- aqueous conversion of [Au(C2O4)(H2O)]⁻ (linear, singlet, ligand bound by 1 carboxyl O) to [Au(C2HO4)(OH)]⁻ (linear, singlet, ligand bound by 1 carboxyl O, protonated at carboxyl O), balanced by liquid water; ligand, in any protonation state: oxalate: LC-ωPBE-D3(BJ)/SMD//B3LYP-D4 with no outer waters (remark: not checked against measurements) Gibbs energy change under standard-state conditions at 25 °C 4.8 kJ/mol
- [VOF5]²⁻(aq), octahedral, S = 0: ωB97M-V/SMD//B3LYP-D4 with 12 explicit outer waters net intrinsic atomic orbital charge of the outer-sphere water molecules -0.40 e